| compound | symmetry | case | method | result |
|---|---|---|---|---|
| HfTi5Ru6 | Immm | - | r²SCAN | resistivity–mean free path product along the worst axis 26.1 ×10⁻¹⁶ Ω m² |
| MgZr4 | I4/m | - | r²SCAN | C16 -13.6 GPa |
| NiRuIr2 | P4/mmm | - | r²SCAN | bare plasma frequency ω_pl 7.32 eV; root-mean-square Fermi velocity 4.72 ×10⁵ m/s; ρ_0 × λ 4.95 ×10⁻¹⁶ Ω m²; min. plasma freq. 6.51 eV; maximum plasma frequency 7.70 eV; product of resistivity and electron mean free path along the most favourable axis 4.45 ×10⁻¹⁶ Ω m² |
| Eu3RuO7 | Cmcm | 99Ru Mössbauer spectrum | r²SCAN | δ_IS (Ru, rel. to Ru metal) 0.05 mm/s; Ru quadrupole coupling constant 0.49 mm/s; principal component of the electric field gradient at the ruthenium site 6.38 ×10²¹ V/m²; asymmetry parameter of the electric field gradient at Ru 0.01 |
| Ag5BiSe4 | C2/m | - | r²SCAN | E_f -0.14 eV/atom |
| Ba2SeF2 | Fddd | - | r2SCAN+rVV10 shifted to the HSE06 gap | n(0) 1.92; high-frequency relative permittivity 3.69; refractive index at a wavelength of 589 nm 1.99; optical birefringence (λ → ∞) 0.020; refractive-index anisotropy at 589 nm 0.030; Abbe's number 19 |
| K3PrTm2Te6 | C2/m | - | r2SCAN+rVV10 | energy separation between the two highest valence bands 0.00 eV |
| La2PtZn3Ge4 | P-4m2 | - | r²SCAN | Zn–Ge nearest-neighbor distance 2.45 angstrom; Pt–Ge nearest-neighbor distance 2.56 angstrom; La–Ge nearest-neighbor distance 3.30 angstrom |